Computed values

## Pb$_3$MgSe$_3$Te [Pmm2]
DFT-PBEsol results
formation energy: -0.61 eV per atom

## Ti5N4 [I4/m]
DFT (LDA) results
remark: doubtful: it includes the strain energy of another functional's geometry
formation energy: -2.03 eV per atom